Computed values

compound  space group  method  volume [Å³ per atom]
TiMnO4  Cmmm, No. 65  SevenNet-l3i5 (machine-learned potential)  10.3